Calculated properties

Task: estimate the r2SCAN meta-GGA result for Sc3HfN4 (Cmmm).
Answer: longest N–X distance (X = first-shell neighbor) 2.282 Å

Task: estimate the r2SCAN meta-GGA result for InGa2Sc3N6 (Amm2).
Answer: longest N–X distance (X = first-shell neighbor) 2.286 Å

Task: estimate the r2SCAN meta-GGA result for TaNb₃As₂N₂ (Cm) (at 4.5 GPa).
Answer: longest N–X distance (X = first-shell neighbor) 2.353 Å and (V − V0)/V0 -1.903 %

Task: estimate the r2SCAN+D3(BJ) result for C₁₀H₈BrN₃O₂ (P2₁/m) ((001) plane strained biaxially by +2%).
Answer: longest N–X distance (X = first-shell neighbor) 1.433 Å

Q: What does r2SCAN+D3(BJ) give for C₇H₇NO₃S (P1̄) (at 4 GPa)?
A: The longest N–X distance (X = first-shell neighbor) is 1.231 Å and the (V − V0)/V0 is -15.01 %.

Q: What does HSE06+D3 give for VNO₂F₆ (Cmmm) (at 0.5 GPa)?
A: The longest N–X distance (X = first-shell neighbor) is 1.121 Å and the (V − V0)/V0 is -2.897 %.

Q: What does rVV10 give for C₄₆H₂₆Br₆N₈O₁₂ (P1̄) (at 2 GPa)?
A: The longest N–X distance (X = first-shell neighbor) is 1.354 Å and the (V − V0)/V0 is -9.675 %.

Task: estimate the HSE06+D3 result for C₆H₆N₂O₅ (P2₁/c) (at 1 GPa).
Answer: longest N–X distance (X = first-shell neighbor) 1.277 Å and (V − V0)/V0 -5.948 %

Task: estimate the r2SCAN+D3(BJ) result for C3H6N6O5 (P21/c) (at 6 GPa).
Answer: longest N–X distance (X = first-shell neighbor) 1.374 Å and (V − V0)/V0 -16.09 %

Q: What does r2SCAN+D3(BJ) give for C6H2Br2N2O (P212121) (at 4 GPa)?
A: The longest N–X distance (X = first-shell neighbor) is 1.363 Å and the (V − V0)/V0 is -16.69 %.

Task: estimate the r2SCAN meta-GGA result for Ta₂W₃N₅ (Amm2) ((001) plane strained biaxially by -1%).
Answer: longest N–X distance (X = first-shell neighbor) 2.229 Å and εzz (z normal to the (001) plane) 0.653 %

Q: What does r2SCAN meta-GGA give for Mn2N (Pnnm) (+1% biaxial strain in the (001) plane)?
A: The longest N–X distance (X = first-shell neighbor) is 1.999 Å and the εzz (z normal to the (001) plane) is -0.436 %.

Q: What does r2SCAN+D3(BJ) give for C₁₀H₁₆N₄O₄ (P2₁/c) (at 2 GPa)?
A: The longest N–X distance (X = first-shell neighbor) is 1.154 Å and the (V − V0)/V0 is -8.132 %.

Task: estimate the r2SCAN+D3(BJ) result for C8H10ClN3O (P-1) (at 1.5 GPa).
Answer: longest N–X distance (X = first-shell neighbor) 1.346 Å and (V − V0)/V0 -8.160 %

Task: estimate the r2SCAN meta-GGA result for ordered Hf₀.₂₅Zr₀.₇₅N (C2/m) (+1.5% [100] uniaxial strain).
Answer: longest N–X distance (X = first-shell neighbor) 2.333 Å and average lateral strain -0.418 %

Q: What does HSE06 hybrid DFT give for Al₅GaN₅As (P1) ((001) plane strained biaxially by +1.2%)?
A: The longest N–X distance (X = first-shell neighbor) is 2.059 Å and the εzz (z normal to the (001) plane) is -0.961 %.